DFT results

Calculations on the Ga(In) defect in PdNi4In (space group F-43m) (1 in 4) with MS-B86bl (remark: doubtful: it includes the strain energy of another functional's geometry) yield a ΔE_sub of 0.1 eV.
With PBEsol, we obtain for the Si(Al) defect (next to 6 Al, 2 Cu and 6 Ni) in CoNi3Cu2Al6 (space group Amm2) (1 in 12) a ΔE_sub of 0.3 eV.
With r2SCAN+SOC, we obtain for the Te(Cu) defect in dicalcium cuprate (space group Immm) (1 in 5) (remark: doubtful: it includes the strain energy of another functional's geometry) a ΔE_sub of 1.7 eV.
With PBEsol, we obtain for the N(O) defect (site 5 of 5) in Li4TeO5 (space group P-1) (1 in 20) a ΔE_sub of 5.2 eV.
With PBEsol, we obtain for the W(Sb) defect in Y8Sb3Te4S (space group R-3m) (1 in 6) a ΔE_sub of 5.5 eV.
Calculations on the Pd(Mo) defect in wolframite-type magnesium molybdate (1 in 4) with LDA (remark: doubtful: it includes the strain energy of another functional's geometry) yield a ΔE_sub of 9.6 eV.
With PBEsol, we obtain for C substituting for N in LiCa2NSe (space group P4/mmm) (1 in 8) a ΔE_sub of 4.1 eV.
With r2SCAN+rVV10, we obtain for the Yb(Lu) defect in zircon-type lutetium vanadate (1 in 6) (remark: doubtful: it includes the strain energy of another functional's geometry) a ΔE_sub of 1.3 eV.
Calculations on the O(N) defect (site 1 of 6) in Sn2GeSi3N8 (space group Cm) (1 in 16) with PBEsol yield a ΔE_sub of -1.5 eV.
Calculations on the Zn(Cd) defect (site 3 of 3) in PbCdS2 (space group P1) (1 in 6) with MACE-MPA-0+D3(BJ) (machine-learned potential) yield a ΔE_sub of 0.3 eV.
Calculations on the Li(Nb) defect in 2H-niobium(IV) sulfide (1 in 8) with MACE-MPA-0 (machine-learned potential) (remark: doubtful: it includes the strain energy of another functional's geometry) yield a ΔE_sub of 3.2 eV.
With HSE06, we obtain for the Si(N) defect (6-fold site) in ZnHfN2 (space group P3m1) (1 in 18) (remark: doubtful: it includes the strain energy of another functional's geometry) a ΔE_sub of 4.9 eV.